Simulation summary

HSE12s run on monoclinic CrHfCN [P2_1/c] finished: density of states within about 0.4 eV of the Fermi energy = 0.085 states/eV per atom, spin polarization around the Fermi energy = 39.09 %, largest local spin magnetic moment μ_spin = 2.692 Bohr magnetons
HSE06 run on rhombohedral W2CoIrSi2 [R-3m] finished: theoretical E_g = 0.00 eV
vdW-DF-cx run on triclinic MnAu2Ag6 [P-1], [100] axis strained uniaxially by +2% finished: theoretical E_g = 0.00 eV
PBEsol+D3 run on Ga2NP [Pmma] (remark: doubtful: the cells may differ in a second way, such as a distortion that only some of them made, so their differences needn't come from the stated change) finished: density of states within about 0.2 eV of the Fermi energy = 0.083 states/eV per atom